DFT results

With r2SCAN on r2SCAN+rVV10 geometries, we obtain for the reaction Si-H + H2 → Si-H + H2 of one molecule with one Si-H bond in hydrogenated silicon nitride glass (SiN:H, H atomic fraction 20%) represented by Si44N62H26 (cleavage of one typical 1.47 Å bond between the attacked Si (bonded to 1 H, 3 N) and H (bonded to 1 Si)) (remark: not checked against measurements; the glass is a bond-switching model) a pre-reaction complex (PRC) formation energy from the free gas molecule and the empty glass host of 0.07 eV.
With transition-state theory on optB88-vdW//r2SCAN+rVV10 (no better than guessing on published processes), we obtain for the initial uptake of MoCl5 with no inhibitor on bare Mo(110) versus amorphous SiO2 with 4.1 Si-CH3 per nm² (precursor at 10 Pa) (remark: r2SCAN+rVV10 missed its lab check on sticking probabilities; first steps on ideal surfaces, not a film's selectivity; one patch of a glass that a learned potential made; the limits are for a further step that takes 1 s or no time; the slab may have a lower form; this approach missed its lab check on selectivity; uptake on Mo(110) may be too high) a lower limit of log10 of the uptake rate on Mo(110) over that on methylated SiO2 (250 °C) of 17.0, a lower limit of log10 of the uptake rate on Mo(110) over that on methylated SiO2 (400 °C) of 14.4, a lower limit of log10 of the uptake rate on Mo(110) over that on methylated SiO2 (550 °C) of 12.6, a upper limit of log10 of the uptake rate on Mo(110) over that on methylated SiO2 (250 °C) of 20.6, a upper limit of log10 of the uptake rate on Mo(110) over that on methylated SiO2 (400 °C) of 17.2 and a upper limit of log10 of the uptake rate on Mo(110) over that on methylated SiO2 (550 °C) of 15.0.